Relaxed structures from a DFT study of the etch step (*N)(*O)2Si(OH) + H2O(g) + H2O(g) → (*N)(*O)Si(OH)2 + *OH + H2O(g) (H2O breaking the Si-O back bond, with a second H2O as the proton's relay) on amorphous Si2N2O with 1.7 NH2, 3.4 OH and 3.4 NH per nm²

They can include metastable forms, forms that only their symmetry keeps from distorting, and reference structures, such as a clean host or a free molecule. Many lattices were held, and may come from another functional. Learned potentials proposed many of the starting structures, and made any amorphous part.

A slab (25 H, 37 N, 20 O and 35 Si atoms), relaxed in r2SCAN+rVV10 with the first 43 atoms held:
117
Lattice="10.922 0 0 0.0679 10.7905 0 0 0 27.5" pbc="T T F"
H 0.708 9.594 6
H 10.115 7.177 6.79
N 0.896 10.101 6.853
H 7.609 5.787 6.981
H 4.85 7.588 7.139
H 3.106 3.447 7.18
H 0.412 4.178 7.151
H 6.426 8.573 7.28
H 3.903 5.499 7.486
H 7.761 3.693 7.649
O 9.733 1.228 7.785
H 4.053 0.94 7.923
N 7.094 8.241 7.956
Si 10.594 10.637 7.956
N 2.712 3.195 8.079
Si 4.576 6.609 8.206
Si 7.427 6.565 8.23
Si 10.137 7.73 8.165
N 9.49 9.339 8.226
N 7.232 0.273 8.261
Si 1.631 9.395 8.302
H 3.095 9.39 8.338
N 7.762 3.069 8.437
Si 1.142 3.917 8.402
H 6.286 0.528 8.525
Si 8.35 1.501 8.583
N 0.922 7.84 8.628
Si 3.59 1.934 8.909
Si 7.85 9.495 8.861
N 6.018 6.035 9.082
N 8.939 6.819 9.06
N 0.775 10.541 9.269
N 3.588 7.161 9.469
O 0.424 2.97 9.571
N 1.164 5.246 9.554
Si 1.85 6.815 9.665
O 4.874 2.335 9.835
O 2.588 1.441 10.069
Si 8.107 3.356 10.133
N 8.503 1.684 10.305
N 9.365 4.446 10.44
Si 9.002 6.091 10.548
Si 0.161 4.258 10.594
Si 1.464 0.437 10.603
N 7.652 9.643 10.598
Si 6.158 5.448 10.731
N 6.681 3.816 10.948
Si 7.768 0.523 11.232
Si 3.836 7.152 11.178
O 2.468 10.025 11.234
Si 5.571 2.549 11.301
O 10.352 6.595 11.276
N 2.107 7.249 11.343
N 7.52 6.271 11.437
O 4.777 5.845 11.492
N 0.445 1.039 11.883
N 6.271 1.083 11.923
Si 1.821 8.783 12.042
O 4.429 8.353 12.091
N 0.154 9.113 12.063
N 0.441 4.023 12.314
Si 7.97 9.206 12.306
O 4.694 3.28 12.441
Si 10.451 7.637 12.531
N 8.804 10.725 12.504
Si 10.464 10.614 12.657
Si 0.849 2.417 12.864
N 8.852 7.915 12.929
Si 8.016 6.409 13.078
N 2.457 2.212 13.33
Si 5.903 0.188 13.397
N 6.637 9.351 13.387
Si 4.02 8.97 13.598
Si 3.737 3.275 13.725
Si 10.848 5.092 13.696
N 0.441 6.756 13.667
N 2.348 8.689 13.677
N 4.283 10.677 13.668
N 9.101 5.264 13.862
O 10.881 2.162 14.239
O 3.306 4.751 14.216
O 10.657 10.483 14.299
Si 3.161 1.041 14.415
N 7.099 6.642 14.503
O 6.558 0.988 14.664
Si 1.447 7.678 14.734
Si 6.47 8.246 14.769
N 4.792 8.201 14.887
N 4.254 2.273 15.035
N 0.698 4.568 15.132
Si 0.26 0.897 15.226
H 0.066 9.249 15.311
Si 8.376 5.803 15.369
H 4.276 7.472 15.373
N 1.92 0.61 15.5
H 0.392 3.689 15.521
Si 2.317 5.01 15.519
Si 5.588 1.569 15.848
N 2.389 6.693 15.767
O 0.531 8.533 15.793
H 9.867 7.524 16.079
O 7.13 8.855 16.138
H 2.16 0.018 16.289
O 7.93 4.548 16.326
N 9.186 6.856 16.448
H 6.957 3.216 16.453
H 7.858 8.321 16.516
H 9.459 1.006 16.635
O 10.422 1.013 16.645
O 4.93 0.343 16.706
H 3.342 3.426 16.651
H 2.331 6.982 16.737
O 2.812 4.217 16.84
H 5.554 10.348 16.809
O 6.407 2.515 16.852
H 9.642 6.405 17.233
H 7.834 4.769 17.259

A slab (25 H, 37 N, 20 O and 35 Si atoms), relaxed in r2SCAN+rVV10 with the first 43 atoms held:
117
Lattice="10.922 0 0 0.0679 10.7905 0 0 0 27.5" pbc="T T F"
H 0.708 9.594 6
H 10.115 7.177 6.79
N 0.896 10.101 6.853
H 7.609 5.787 6.981
H 4.85 7.588 7.139
H 3.106 3.447 7.18
H 0.412 4.178 7.151
H 6.426 8.573 7.28
H 3.903 5.499 7.486
H 7.761 3.693 7.649
O 9.733 1.228 7.785
H 4.053 0.94 7.923
N 7.094 8.241 7.956
Si 10.594 10.637 7.956
N 2.712 3.195 8.079
Si 4.576 6.609 8.206
Si 7.427 6.565 8.23
Si 10.137 7.73 8.165
N 9.49 9.339 8.226
N 7.232 0.273 8.261
Si 1.631 9.395 8.302
H 3.095 9.39 8.338
N 7.762 3.069 8.437
Si 1.142 3.917 8.402
H 6.286 0.528 8.525
Si 8.35 1.501 8.583
N 0.922 7.84 8.628
Si 3.59 1.934 8.909
Si 7.85 9.495 8.861
N 6.018 6.035 9.082
N 8.939 6.819 9.06
N 0.775 10.541 9.269
N 3.588 7.161 9.469
O 0.424 2.97 9.571
N 1.164 5.246 9.554
Si 1.85 6.815 9.665
O 4.874 2.335 9.835
O 2.588 1.441 10.069
Si 8.107 3.356 10.133
N 8.503 1.684 10.305
N 9.365 4.446 10.44
Si 9.002 6.091 10.548
Si 0.161 4.258 10.594
Si 1.465 0.435 10.604
N 7.646 9.651 10.604
Si 6.156 5.45 10.727
N 6.679 3.817 10.952
Si 7.764 0.53 11.239
Si 3.835 7.154 11.181
O 2.468 10.027 11.244
Si 5.566 2.551 11.309
O 10.351 6.6 11.271
N 2.108 7.252 11.344
N 7.516 6.284 11.414
O 4.777 5.847 11.491
N 0.442 1.036 11.883
N 6.278 1.096 11.958
O 4.421 8.349 12.11
Si 1.82 8.783 12.052
N 0.152 9.113 12.054
N 0.452 4.015 12.306
Si 7.965 9.217 12.314
O 4.69 3.281 12.452
Si 10.447 7.641 12.526
N 8.801 10.734 12.511
Si 10.462 10.61 12.656
Si 0.846 2.41 12.867
N 8.847 7.923 12.927
Si 8.019 6.418 13.045
N 2.453 2.205 13.335
Si 5.907 0.196 13.437
N 6.645 9.357 13.414
Si 4.012 8.968 13.619
Si 3.728 3.272 13.736
Si 10.853 5.095 13.668
N 0.439 6.756 13.654
N 2.334 8.693 13.696
N 4.284 10.675 13.684
N 9.108 5.253 13.771
O 10.87 2.145 14.241
O 3.3 4.749 14.225
O 10.653 10.459 14.295
Si 3.151 1.036 14.425
N 7.067 6.582 14.451
O 6.536 1.001 14.733
Si 1.416 7.679 14.748
Si 6.478 8.201 14.759
N 4.796 8.191 14.9
N 4.234 2.273 15.053
N 0.686 4.566 15.111
Si 0.249 0.869 15.225
H 7.945 3.456 15.266
Si 8.277 5.608 15.277
H 4.273 7.464 15.383
H 10.86 9.163 15.367
N 1.909 0.602 15.505
H 0.384 3.685 15.498
Si 2.298 5.014 15.519
N 2.372 6.696 15.772
O 0.45 8.464 15.817
Si 5.515 1.532 15.913
O 7.798 4.169 15.902
O 7.199 8.768 16.114
H 2.156 0.032 16.306
H 9.725 7.162 16.289
N 9.007 6.482 16.544
O 10.407 0.98 16.642
H 7.767 8.123 16.574
O 4.804 0.264 16.665
H 9.455 0.841 16.664
H 3.306 3.431 16.68
H 2.294 6.971 16.746
H 6.716 3.213 16.824
O 2.775 4.223 16.848
H 5.395 10.248 16.752
O 6.239 2.398 17.054
H 9.354 5.93 17.319

A slab (25 H, 37 N, 20 O and 35 Si atoms), relaxed in r2SCAN+rVV10 with the first 43 atoms held:
117
Lattice="10.922 0 0 0.0679 10.7905 0 0 0 27.5" pbc="T T F"
H 0.708 9.594 6
H 10.115 7.177 6.79
N 0.896 10.101 6.853
H 7.609 5.787 6.981
H 4.85 7.588 7.139
H 3.106 3.447 7.18
H 0.412 4.178 7.151
H 6.426 8.573 7.28
H 3.903 5.499 7.486
H 7.761 3.693 7.649
O 9.733 1.228 7.785
H 4.053 0.94 7.923
N 7.094 8.241 7.956
Si 10.594 10.637 7.956
N 2.712 3.195 8.079
Si 4.576 6.609 8.206
Si 7.427 6.565 8.23
Si 10.137 7.73 8.165
N 9.49 9.339 8.226
N 7.232 0.273 8.261
Si 1.631 9.395 8.302
H 3.095 9.39 8.338
N 7.762 3.069 8.437
Si 1.142 3.917 8.402
H 6.286 0.528 8.525
Si 8.35 1.501 8.583
N 0.922 7.84 8.628
Si 3.59 1.934 8.909
Si 7.85 9.495 8.861
N 6.018 6.035 9.082
N 8.939 6.819 9.06
N 0.775 10.541 9.269
N 3.588 7.161 9.469
O 0.424 2.97 9.571
N 1.164 5.246 9.554
Si 1.85 6.815 9.665
O 4.874 2.335 9.835
O 2.588 1.441 10.069
Si 8.107 3.356 10.133
N 8.503 1.684 10.305
N 9.365 4.446 10.44
Si 9.002 6.091 10.548
Si 0.161 4.258 10.594
Si 1.466 0.431 10.607
N 7.647 9.647 10.596
Si 6.159 5.449 10.727
N 6.681 3.816 10.955
Si 7.765 0.525 11.229
Si 3.83 7.133 11.185
O 2.468 10.018 11.248
Si 5.566 2.551 11.306
O 10.344 6.602 11.282
N 2.105 7.243 11.346
N 7.515 6.292 11.407
O 4.769 5.823 11.482
N 0.444 1.032 11.886
N 6.271 1.085 11.934
O 4.427 8.302 12.145
Si 1.814 8.774 12.056
N 0.148 9.109 12.054
N 0.436 4.02 12.313
Si 7.963 9.212 12.299
O 4.707 3.263 12.473
Si 10.44 7.642 12.541
N 8.795 10.731 12.504
Si 10.458 10.606 12.658
Si 0.837 2.417 12.868
N 8.84 7.928 12.936
Si 8.018 6.426 13.041
N 2.449 2.212 13.332
Si 5.893 0.179 13.396
N 6.623 9.34 13.373
Si 4.001 8.958 13.625
Si 10.817 5.097 13.693
N 0.414 6.759 13.679
N 2.332 8.67 13.7
N 4.27 10.666 13.67
Si 3.741 3.255 13.754
N 9.066 5.237 13.772
O 10.866 2.135 14.241
O 3.318 4.73 14.244
O 10.63 10.444 14.293
Si 3.126 1.028 14.403
N 6.994 6.566 14.397
O 6.529 0.965 14.699
Si 6.487 8.195 14.729
H 7.596 3.293 14.771
Si 1.406 7.672 14.772
N 4.802 8.294 14.986
N 4.232 2.226 15.061
N 0.683 4.559 15.115
Si 0.235 0.85 15.216
Si 8.059 5.422 15.22
N 1.897 0.572 15.484
H 0.386 3.678 15.508
O 7.462 3.918 15.497
Si 2.298 5.003 15.523
H 4.297 7.537 15.45
H 10.795 9.078 15.487
N 2.393 6.687 15.772
Si 5.496 1.424 15.904
O 0.524 8.48 15.881
O 7.357 8.665 16.036
H 4.821 10.062 16.143
H 2.185 10.739 16.253
H 7.02 9.434 16.512
O 10.415 0.977 16.643
O 4.909 0.088 16.652
H 9.453 0.958 16.664
H 3.307 3.418 16.685
N 8.581 6.008 16.693
H 2.265 6.941 16.748
H 6.685 3.032 16.778
O 2.76 4.2 16.849
H 8.669 7.004 16.837
O 6.22 2.234 17.087
H 9.127 5.459 17.338

A slab (25 H, 37 N, 20 O and 35 Si atoms), relaxed in r2SCAN+rVV10 with the first 43 atoms held:
117
Lattice="10.922 0 0 0.0679 10.7905 0 0 0 27.5" pbc="T T F"
H 0.708 9.594 6
H 10.115 7.177 6.79
N 0.896 10.101 6.853
H 7.608 5.787 6.981
H 4.85 7.588 7.139
H 3.106 3.447 7.18
H 0.412 4.178 7.15
H 6.426 8.573 7.28
H 3.903 5.499 7.486
H 7.761 3.693 7.649
O 9.733 1.228 7.785
H 4.053 0.94 7.923
N 7.094 8.241 7.956
Si 10.594 10.637 7.956
N 2.712 3.195 8.079
Si 4.576 6.609 8.206
Si 7.427 6.565 8.23
Si 10.137 7.73 8.165
N 9.49 9.339 8.226
N 7.232 0.273 8.261
Si 1.631 9.395 8.302
H 3.095 9.39 8.338
N 7.762 3.068 8.436
Si 1.142 3.917 8.402
H 6.286 0.528 8.525
Si 8.35 1.5 8.583
N 0.922 7.84 8.628
Si 3.59 1.934 8.909
Si 7.85 9.495 8.861
N 6.018 6.035 9.082
N 8.939 6.819 9.06
N 0.775 10.541 9.269
N 3.588 7.161 9.469
O 0.424 2.97 9.571
N 1.164 5.246 9.554
Si 1.85 6.815 9.665
O 4.874 2.335 9.835
O 2.588 1.441 10.069
Si 8.107 3.356 10.133
N 8.503 1.684 10.304
N 9.365 4.446 10.44
Si 9.002 6.091 10.548
Si 0.161 4.258 10.594
Si 1.462 0.437 10.604
N 7.654 9.641 10.596
Si 6.161 5.451 10.733
N 6.681 3.816 10.948
Si 7.771 0.519 11.227
Si 3.836 7.148 11.177
O 2.466 10.026 11.238
Si 5.575 2.548 11.297
O 10.351 6.597 11.278
N 2.107 7.247 11.343
N 7.522 6.272 11.437
O 4.775 5.84 11.49
N 0.442 1.037 11.885
N 6.271 1.079 11.913
Si 1.817 8.781 12.041
O 4.431 8.348 12.092
N 0.151 9.111 12.062
N 0.435 4.026 12.316
Si 7.969 9.202 12.305
O 4.703 3.267 12.451
Si 10.446 7.636 12.537
N 8.801 10.724 12.504
Si 10.461 10.609 12.658
Si 0.837 2.421 12.864
N 8.847 7.915 12.936
Si 8.012 6.404 13.087
N 2.451 2.214 13.326
Si 5.905 0.181 13.377
N 6.63 9.35 13.378
Si 4.022 8.967 13.597
Si 3.729 3.275 13.719
Si 10.834 5.096 13.705
N 0.441 6.759 13.673
N 2.35 8.688 13.674
N 4.286 10.679 13.67
N 9.097 5.275 13.871
O 10.877 2.157 14.241
O 3.305 4.749 14.211
O 10.647 10.472 14.301
Si 3.145 1.034 14.397
N 7.064 6.626 14.485
O 6.562 1 14.644
Si 1.457 7.675 14.735
Si 6.467 8.235 14.763
N 4.786 8.219 14.9
N 4.236 2.265 15.042
N 0.702 4.562 15.126
Si 0.253 0.889 15.22
H 0.063 9.228 15.342
Si 8.336 5.789 15.399
H 4.277 7.476 15.374
N 1.916 0.594 15.487
Si 2.314 5.007 15.516
H 0.35 3.732 15.578
Si 5.575 1.549 15.805
N 2.403 6.687 15.767
O 0.57 8.535 15.812
H 9.938 7.457 16.081
O 7.144 8.849 16.117
H 2.202 10.72 16.222
H 7.37 3.879 16.318
N 9.145 6.912 16.414
H 7.903 8.3 16.44
O 7.95 4.652 16.453
H 9.467 1.019 16.637
O 10.43 1.004 16.647
H 3.268 3.363 16.59
O 4.998 0.35 16.749
O 6.457 2.572 16.728
H 2.325 6.975 16.737
O 2.825 4.194 16.825
H 5.6 10.33 16.776
H 9.385 6.523 17.317
H 6.186 2.679 17.644

A slab (25 H, 37 N, 20 O and 35 Si atoms), relaxed in r2SCAN+rVV10 with the first 43 atoms held:
117
Lattice="10.922 0 0 0.0679 10.7905 0 0 0 27.5" pbc="T T F"
H 0.708 9.594 6
H 10.115 7.177 6.79
N 0.896 10.101 6.853
H 7.609 5.787 6.981
H 4.85 7.588 7.139
H 3.106 3.447 7.18
H 0.412 4.178 7.151
H 6.426 8.573 7.28
H 3.903 5.499 7.486
H 7.761 3.693 7.649
O 9.733 1.228 7.785
H 4.053 0.94 7.923
N 7.094 8.241 7.956
Si 10.594 10.637 7.956
N 2.712 3.195 8.079
Si 4.576 6.609 8.206
Si 7.427 6.565 8.23
Si 10.137 7.73 8.165
N 9.49 9.339 8.226
N 7.232 0.273 8.261
Si 1.631 9.395 8.302
H 3.095 9.39 8.338
N 7.762 3.069 8.437
Si 1.142 3.917 8.402
H 6.286 0.528 8.525
Si 8.35 1.501 8.583
N 0.922 7.84 8.628
Si 3.59 1.934 8.909
Si 7.85 9.495 8.861
N 6.018 6.035 9.082
N 8.939 6.819 9.06
N 0.775 10.541 9.269
N 3.588 7.161 9.469
O 0.424 2.97 9.571
N 1.164 5.246 9.554
Si 1.85 6.815 9.665
O 4.874 2.335 9.835
O 2.588 1.441 10.069
Si 8.107 3.356 10.133
N 8.503 1.684 10.305
N 9.365 4.446 10.44
Si 9.002 6.091 10.548
Si 0.161 4.258 10.594
Si 1.459 0.438 10.607
N 7.649 9.662 10.606
Si 6.159 5.465 10.726
N 6.684 3.828 10.955
Si 3.831 7.181 11.188
Si 7.767 0.539 11.261
Si 5.558 2.572 11.3
O 10.34 6.6 11.291
N 2.1 7.254 11.348
O 2.451 10.034 11.272
N 7.52 6.312 11.373
O 4.798 5.901 11.501
N 0.44 1.042 11.889
N 6.262 1.112 11.975
O 4.364 8.386 12.144
Si 1.809 8.778 12.07
N 0.137 9.106 12.074
O 4.584 3.387 12.303
N 0.431 4.013 12.321
Si 7.954 9.198 12.309
Si 10.421 7.641 12.548
N 8.804 10.713 12.531
Si 10.47 10.612 12.679
Si 0.857 2.411 12.871
Si 7.986 6.409 13.014
N 8.821 7.906 12.963
Si 5.928 0.155 13.434
N 2.474 2.222 13.35
N 6.602 9.289 13.371
Si 3.683 3.385 13.623
Si 10.728 5.079 13.677
N 8.981 5.167 13.738
N 0.367 6.74 13.694
N 2.301 8.682 13.729
Si 3.978 8.98 13.672
N 4.319 10.688 13.787
O 3.135 4.811 14.16
O 10.927 2.148 14.27
N 6.838 6.428 14.252
O 10.76 10.474 14.308
Si 3.296 1.155 14.462
O 6.744 0.92 14.626
Si 6.435 8.075 14.677
Si 1.364 7.673 14.776
N 4.398 2.465 14.904
O 6.917 3.712 14.998
Si 7.75 5.105 15.004
N 4.769 8.199 14.95
N 0.53 4.574 15.147
Si 0.36 0.88 15.235
H 4.252 7.452 15.411
H 6.82 0.444 15.462
H 0.229 3.682 15.51
Si 2.151 5.012 15.475
H 10.776 9.1 15.508
N 2.047 0.73 15.575
N 2.312 6.667 15.809
Si 5.723 2.995 15.864
O 0.48 8.472 15.898
O 7.363 8.515 15.952
H 2.244 0.019 16.274
H 7.833 7.77 16.36
N 8.37 5.538 16.534
H 9.377 5.579 16.634
H 9.568 0.918 16.655
O 10.529 0.978 16.665
H 2.485 3.2 16.749
O 2.596 4.158 16.81
H 2.121 6.912 16.776
O 6.271 1.838 16.913
O 5.286 4.237 16.855
H 4.335 4.313 17.04
H 7.928 5.172 17.366
H 6.171 2.132 17.822
